We ran DFT-HSE06 on Cl2Cs3ORb [Immm] and found that its calculated Eg^dir is 1.69 eV and its calculated band gap including spin-orbit coupling is 1.69 eV. When Pu2RuPb [P4/mmm] is calculated with DFT-r2SCAN, the unscreened Drude plasma energy is 2.28 eV, the lowest plasmon energy is 12.31 eV, the plasmonic figure of merit −ε′/ε″ at 633 nm is 0.12, the solar absorptance of an opaque sample is 39 %, the VLT (10 nm film) is 22 % and the average imaginary part of the interband relative permittivity (800–2500 nm) is 56.